Simulation summary

compound; space group; system; method; remark; result
AlCa₃Na₃P₄; P6₃mc; point defect Se_P (4-fold site), 1-in-16 replacement; r2SCAN+rVV10; -; substitution energy -0.2 eV
Ru₃MoTi₄; P4/mmm; point defect Hf_Ti (next to 8 Ru), 1-in-16 replacement; MS-PBEl; doubtful: it includes the strain energy of another functional's geometry; substitution energy 0.1 eV
TiCsO₆I; P312; -; SevenNet-l3i5 (machine-learned potential); -; "shear modulus (Hill average) 20.17 GPa; Young's modulus (Hill average) 53.25 GPa; elastic constant C11 130.4 GPa; elastic constant C12 66.40 GPa; elastic constant C13 16.79 GPa; elastic constant C33 52.05 GPa"
BeSr₃N₂O; P4/mmm; -; RS-DDH; -; "calculated widest gap near the Fermi level 2.523 eV; calculated gap between filled and empty levels 2.523 eV"
AuV₄SiC₂; P6̄m2; -; DFT (r2SCAN); -; volume 12 Å³/atom
ordered Ba₂Si₀.₅Ge₀.₅; R3̄m; neutral point defect V_Ge, cell size N_atoms = 24; DFT (PBEsol); -; "net spin moment of the cell 2 μB; largest spin moment on one atom 0.040 μB"
In4Ga2Te3Se3; Cm; -; PET-OMat-S+D3(BJ) (machine-learned potential); without LO-TO splitting; highest zone-center phonon frequency 244 cm-1
PbSnFe; Ima2; -; DFT (PBEsol); -; "density of states within about 0.4 eV of the Fermi level 0.729 states/eV per atom; spin polarisation near the Fermi level -31.36 %; largest spin moment on one atom 1.998 μB"